{"formula": "rutile GeO2", "sg": "P4_2/mnm", "case": "sulfur at an interstitial site, minimum-energy geometry along the jump path", "xc": "HSE06", "remark": "a rival form or path lies close; not checked against measurements", "lowest principal value of the elastic dipole (positive if it expands the crystal) (charge 0) [eV]": 18.1, "middle principal value of the elastic dipole (positive if it expands the crystal) (charge 0) [eV]": 27.5, "highest principal value of the elastic dipole (positive if it expands the crystal) (charge 0) [eV]": 54.3}
{"formula": "SiO2 on Si(001)", "case": "Si atom (bonded to 4 O at 1.60 to 1.63 Å; bonded to the added O; 3.1 Å into the amorphous SiO2 from the interface) at a Si dangling bond (backed by three O) with added OH (charge 0; 2.6 Å into the amorphous SiO2 from the interface) in a stack", "xc": "PBEsol ΔSCF on HSE06 geometries", "remark": "atoms' shifts narrowly missed their lab check; one small model of the interface; the frozen core made Si's shifts 12% too large in test molecules", "core-level Si 2p binding-energy shift (relative to the same atom without the defect) [eV]": 0.48, "initial-state part of the Si 2p shift (relative to the same atom without the defect) [eV]": 0.41, "final-state (screening) part of the Si 2p shift (relative to the same atom without the defect) [eV]": 0.07}
{"formula": "Si(100)-(2×1):Br with one Br per dimer Si atom", "case": "one impact of a neutral 75 eV Ar atom, θ = 0°, impact point 0.1 Å from the topmost atom, Br, trajectory 0.10 Å from Br sitting 2.1 Å above the top and 0.70 Å from top-level Si, T = 0 K, depth measured downward from the host's top atom, negative above it", "xc": "r2SCAN molecular dynamics", "remark": "the slab is thin for this impact; one trajectory, not a mean", "depth of the projectile (at 0.7 fs) [Å]": -5.97, "depth of the projectile (at 4.1 fs) [Å]": -5.32, "depth of the projectile (at 7.5 fs) [Å]": -4.67, "depth of the projectile (at 11 fs) [Å]": -4.02, "depth of the projectile (at 14.8 fs) [Å]": -3.39, "depth of the projectile (at 16.6 fs) [Å]": -3.21}
{"formula": "In-Ga-Zn oxide (amorphous, 10:1:1 metal atomic ratio)", "case": "In atom (neighbours O at 2.11, 2.24, 2.24, 2.33 and 2.38 Å; H at 1.76 Å; nearest metal Zn at 3.13 Å; 1.76 Å from the defect) at interstitial H (charge -1; as H on metal; nearest metals In at 1.8 Å, Zn at 2.7 Å, In at 2.9 Å, In at 3.3 Å and Ga at 3.3 Å)", "xc": "LAK ΔSCF on r2SCAN geometries", "remark": "not checked against measurements; a learned potential made the glass; the structure isn't a minimum in HSE06; usually not the lowest form at this charge; without the cell's charged background, about 0.2 eV higher per unit of positive charge", "core-level In 3d binding-energy shift (relative to its element's mean in the defect-free film) [eV]": -0.01}
{"formula": "HfZrO4", "sg": "Pc", "case": "substitutional lanthanum impurity at the zirconium site complexed with a substitutional strontium impurity at the hafnium site, polar orthorhombic phase, Hf and Zr in alternate (001) planes, charge 0, spin 1/2, about C1 symmetry, nucleus: O with 1 Zr at 2.03 Å, 1 Hf at 2.07 Å, 1 O at 2.26 Å and 1 La at 2.59 Å, 2.26 Å from the atom with the most spin", "xc": "r2SCAN on HSE06 geometries", "remark": "the defect's images may have set the spin's place", "quadrupole coupling eQVzz/h of ¹⁷O [MHz]": -6.75, "net spin on the atom (in its Voronoi cell) [electrons]": 0.416}
{"formula": "β-Si3N4(0001) with surface densities of 6.0 nm⁻² for NH2 and 6.0 nm⁻² for NH", "case": "band of the antisymmetric N-H stretch of weakly hydrogen-bonded NH2 bonded to Hf and Si (one mode per cell) at the reacting site after the step N-H* + HfCl4 → N-HfCl3* + HCl, 1.5 nm² per periodic cell", "xc": "rev-vdW-DF2", "remark": "such values missed their lab check in r2SCAN+rVV10; the product may have lower forms", "harmonic wavenumber [cm-1]": 3447}
{"formula": "bixbyite Y2O3", "case": "substitutional zinc impurity at the yttrium site, defect charge 0, S = 1/2, Y position (6 × O, d_avg = 2.28 Å), ~C1 point symmetry", "xc": "HSE06", "remark": "a lower, rearranged state exists", "net spin on all the O atoms [electrons]": 1.03, "net spin on all the Y atoms [electrons]": -0.03, "net spin on all the Zn atoms [electrons]": 0.00}
{"formula": "theta-Al2O3", "case": "Ni_{i} diffusion, path: the lowest for long-range travel along one line, charge 0", "xc": "r2SCAN", "remark": "not checked against measurements", "lowest principal value of the saddle's elastic dipole less the ground state's orientation average (positive if it expands the crystal) [eV]": -3.8, "middle principal value of the saddle's elastic dipole less the ground state's orientation average (positive if it expands the crystal) [eV]": -1.4, "highest principal value of the saddle's elastic dipole less the ground state's orientation average (positive if it expands the crystal) [eV]": 2.1}
{"formula": "the gas-phase reaction Nb(CH3)3Cl2 → Nb(CH3)3Cl + Cl", "xc": "a collision-limit estimate on ωB97M(2)//PBE0-D3(BJ) with Lindemann falloff", "remark": "not checked against measurements", "log10 of an upper bound on the rate constant in s⁻¹ (300 °C, in 100 Pa of N2)": -16.4}
{"formula": "clean Ir(111)", "case": "Si atom (bonded to 4 Br, and to Ir of the surface) of intact adsorbed SiBr4, at a coverage of 0.98/nm²", "xc": "r2SCAN on r2SCAN+rVV10 geometries", "remark": "at best metastable, as a reacted form is lower", "Bader charge of Si (ground state) [e]": 1.73, "Bader charge of Si (with the core hole, counting its charge) [e]": 0.80, "adsorbate's gain of Bader electrons with the core hole (which overstates the charge transfer)": 1.16}
{"formula": "low-cristobalite SiO2(101) carrying 4.9 single (Q³) SiOH groups per 100 Å²", "case": "reaction O-SiH2(NEt2)* + NH3 → O-SiH(NH2)(NEt2)* + H2 (co-reactant's ligand exchange; following O-H* + SiH2(NEt2)2 → O-SiH2(NEt2)* + HNEt2; the grafted Si is bonded to one O of the surface), A_cell = 1.63 nm²", "xc": "HSE06-D3(BJ)//r2SCAN+rVV10", "remark": "not checked against measurements", "adsorption energy before reaction (negative if bound) [eV]": -0.69, "reaction energy (from the separated reactants to the separated products) [eV]": -0.62, "reaction energy (from the separated reactants to the adsorbed products, before desorption) [eV]": -0.71, "desorption energy of the gaseous product [eV]": 0.09}
{"formula": "GaP", "sg": "F-43m", "case": "Si on P's site at the P core of the 30° Shockley partial, Burgers vector 1/6⟨112⟩, line along ⟨110⟩, glide plane (111), core structure: glide set, with its core atoms paired along the line, one defect per 15.4 Å of line", "xc": "r2SCAN", "distance from Si to its nearest atom (in the bulk, charge -1) [Å]": 2.35, "Löwdin charge of Si (in the bulk, charge -1) [e]": -0.08}